[r2SCAN] CaBiS2Cl in C2/m, no. 12: electron effective mass m* = 0.41 m0
[HSE06] YTlGeCl6 in P312, no. 149: electron effective mass m* = 1.72 m0
[GAM] CdB2GeO6 in R-3, no. 148: electron effective mass m* = 0.49 m0
[r2SCAN] Ga2GeTe in I-42d, no. 122: electron effective mass m* = 0.04 m0
[r2SCAN] Bi2S2Se in Immm, no. 71: electron effective mass m* = 0.18 m0
[r2SCAN] In2Ga2AlP5 in R3m, no. 160: electron effective mass m* = 0.13 m0
[r2SCAN] HgGa4As4Se in R3m, no. 160: electron effective mass m* = 0.04 m0
[PBEsol] ZnCd4SSeTe3 in Cm, no. 8: electron effective mass m* = 0.06 m0
[LDA] NaSnI3 in Cmc2_1, no. 36: electron effective mass m* = 0.46 m0
[r2SCAN] Au2AsPSe8 in C2: electron effective mass m* = 0.73 m0
[PBEsol] TiSi4C5 in P3m1: electron effective mass m* = 1.17 m0
[optPBE-vdW] CsNaMg2SbAs in Imm2, no. 44: electron effective mass m* = 0.13 m0
[r2SCAN] AgMg2GaSe4 in I-42m, no. 121: electron effective mass m* = 0.17 m0
[EV93] YAuSe2 in R-3m: electron effective mass m* = 0.34 m0
[r2SCAN] Zn2CdAl3Bi3Te3 in Cm, no. 8: electron effective mass m* = 0.04 m0
[AK13] BaCaScNbO6 in F-43m, no. 216: electron effective mass m* = 0.77 m0